DFT results

Compound	System	Functional	Remark	Soft-mode frequency along a [cm-1]	Soft-mode frequency along b [cm-1]	Soft-mode frequency along c [cm-1]	Soft-mode share of the ionic permittivity along a	Soft-mode share of the ionic permittivity along b	Soft-mode share of the ionic permittivity along c
anatase TiO$_2$:Ge (6 Ge_Ti per 8 f.u.)	one quasi-random cell, stress-free, space group C2/m, the ideal anatase cell's axes a ≤ b	PBEsol	the same calculation in r2SCAN+rVV10 missed its lab check	297	296	465	0.61	0.59	0.86